Simulation summary

Ti2AlN(0001) grown on ZnCl2(110) by r²SCAN+rVV10 (remark: this method failed a lab check: work of separation) => work of interfacial separation 2.17 J m⁻²
CdO(100) deposited on Gd2Ti2O7(100) by r²SCAN+rVV10 with HSE06 band edges (remark: 4f levels left out) => VBO (CdO relative to Gd2Ti2O7) 0.467 eV, CBO (CdO relative to Gd2Ti2O7) -3.15 eV
LiF(100) deposited on BaZrO3(100) by r²SCAN+rVV10 with HSE06 band edges => VBO (LiF relative to BaZrO3) -3.37 eV, CBO (LiF relative to BaZrO3) 3.80 eV
CaBe2N2 in I4/mcm, tetragonal by PBEsol => B_0 118 GPa
Cr3Si-type trimolybdenum silicide by r2SCAN => rigidity modulus 141 GPa, Young's modulus E 360 GPa; vs experiment: Young's modulus = 294.2 GPa (293 K)
α-W(110) grown on BP(110) by r²SCAN+rVV10 (remark: this method failed a lab check: work of separation) => work of interfacial separation 3.89 J m⁻²
Ge/GaAs0.6875Sb0.3125 heterojunction on a (110) GaAs0.75Sb0.25 substrate by HSE06+SOC (remark: this method failed a lab check: barrier for electrons) => CBO (GaAs0.6875Sb0.3125 relative to Ge) 0.229 eV
Fe(110) grown on FeCo(110), fit 2 by r²SCAN+rVV10 => work of interfacial separation 5.43 J m⁻², shortest distance across the interface 2.43 Å, contact potential difference 0.0303 eV